Computed values

Within PBE0-D3(BJ), the gas-phase reaction GaH2(OtBu) → GaH(OtBu) + H (remark: not checked against measurements) is found to have an enthalpy of bond dissociation at 298 K of 314.8 kJ/mol and a ΔS(298 K, 1 bar) for the reaction of 119 J/(mol K). the gas-phase reaction Ag(thd) → Ag + thd (thd: 2,2,6,6-tetramethyl-3,5-heptanedionato) was studied in ωB97M-V//PBE0-D3(BJ) (remark: not checked against measurements), where its enthalpy of bond dissociation at 298 K equals 250.7 kJ/mol, its ΔrG (298 K, 1 bar) equals 204 kJ/mol, its ΔrG (500 K, 1 bar) equals 171 kJ/mol and its ΔrG (700 K, 1 bar) equals 139 kJ/mol. the gas-phase reaction AlHCl2 → AlCl2 + H was studied in ωB97M-V//PBE0-D3(BJ) (remark: not checked against measurements), where its enthalpy of bond dissociation at 298 K equals 357.0 kJ/mol, its ΔrG (298 K, 1 bar) equals 322 kJ/mol, its ΔrG (500 K, 1 bar) equals 299 kJ/mol and its ΔrG (700 K, 1 bar) equals 274 kJ/mol. Within CCSD(T)//PBE0-D3(BJ), the gas-phase reaction InH2(SMe) → InH2 + SMe (remark: not checked against measurements) is found to have an enthalpy of bond dissociation at 298 K of 303.7 kJ/mol. the gas-phase reaction GaCl(OiPr)2 → GaCl(OiPr) + OiPr was studied in ωB97M-V//PBE0-D3(BJ) (remark: not checked against measurements), where its enthalpy of bond dissociation at 298 K equals 366.0 kJ/mol, its ΔrG (298 K, 1 bar) equals 309 kJ/mol, its ΔrG (500 K, 1 bar) equals 268 kJ/mol and its ΔrG (700 K, 1 bar) equals 227 kJ/mol. the gas-phase reaction Zn(mmp)2 → Zn(mmp) + mmp (mmp: 1-methoxy-2-methyl-2-propoxo) was studied in CCSD(T)//PBE0-D3(BJ) (remark: not checked against measurements), where its enthalpy of bond dissociation at 298 K equals 430.1 kJ/mol. the gas-phase reaction TaF → Ta + F was studied in ωB97M(2)//PBE0-D3(BJ) (remark: spin-orbit coupling is treated only roughly), where its enthalpy of bond dissociation at 298 K equals 561.8 kJ/mol. the gas-phase reaction Zn(NMe2)(OiPr) → Zn(OiPr) + NMe2 was studied in CCSD(T)//PBE0-D3(BJ) (remark: not checked against measurements), where its enthalpy of bond dissociation at 298 K equals 298.7 kJ/mol.